## aluminum substituted on an Si site at the coincidence interface of Pnma NiSi(010) with Ta-terminated TaN(0001) in the WC structure, most open Si site, solute density 1/1.42 nm⁻², coincidence cell 5:19, twist 7.4°, ε(TaN) = 3.5%, -3%
r2SCAN results
remark: not checked against measurements; an idealized interface, with no sites tried inside the TaN
segregation energy from a substitutional site in bulk NiSi (negative if bound): -0.16 eV